Simulation summary

PET-MAD-S 1.6 (machine-learned potential) run on Ca2AgMg (space group P21/m, monoclinic) finished: ΔH_f = -0.2 eV/atom
DFT (PBEsol) run on SnPbSb2O4Cl2 (space group Amm2, orthorhombic) finished: ΔH_f = -1.4 eV/atom
hybrid DFT (HSE06) run on NbMo2 (space group P-3m1, trigonal) finished: ΔH_f = -0.1 eV/atom
DFT (PBEsol) run on Rh3Fe (space group P63/mmc, hexagonal) finished: ΔH_f = 0.0 eV/atom
hybrid DFT (HSE06) run on TlInSn2Bi2 (space group Pm), 2 + 2 superlattice (remark: doubtful: it includes the strain energy of another functional's geometry) finished: ΔH_f = 0.1 eV/atom
hybrid DFT (HSE06) run on Li2TaNbO4 (space group P-6m2), 3 + 3 superlattice finished: ΔH_f = -2.5 eV/atom
DFT (r2SCAN) run on Pd2AlGa (space group P4/mmm), 2 + 2 superlattice finished: ΔH_f = -0.7 eV/atom
DFT (PBEsol) run on CoPd3 (space group I4/mmm, tetragonal) finished: ΔH_f = 0.0 eV/atom
PET-OMat-S (machine-learned potential) run on Mg2CrMoN4 (space group P-3m1, trigonal), superlattice with a 2 + 2 repeat finished: ΔH_f = -0.8 eV/atom
MS-PBEl run on Ta5V5Ru2 (space group Pmmm, orthorhombic), superlattice with a 1 + 1 repeat (remark: doubtful: it includes the strain energy of another functional's geometry) finished: ΔH_f = -0.2 eV/atom
DFT (PBEsol) run on Ca2Al2Ga2SnGe (space group Cmm2, orthorhombic), superlattice with a 2 + 2 repeat finished: ΔH_f = -0.3 eV/atom
DFT (PBEsol) run on FrKAgAuTe2 (space group P3m1, trigonal), superlattice with a 1 + 1 repeat finished: ΔH_f = -0.6 eV/atom
DFT (PBEsol) run on FePtCo2Pd8 (space group Pm, monoclinic) (remark: doubtful) finished: ΔH_f = 0.0 eV/atom
RPA@r²SCAN run on Mn6CoNi (space group P-6m2, hexagonal), superlattice with a 1 + 1 repeat (remark: doubtful: it includes the strain energy of another functional's geometry) finished: ΔH_f = 0.1 eV/atom
WC run on rutile-type RuO2 finished: ΔH_f = -1.2 eV/atom [experimental value: formation enthalpy = -72.8 kcal/mol (298 K)]
MACE-MPA-0 (machine-learned potential) run on Ba2Sr2SbBiO (space group I4mm, tetragonal), superlattice with a 1 + 1 repeat finished: ΔH_f = -1.5 eV/atom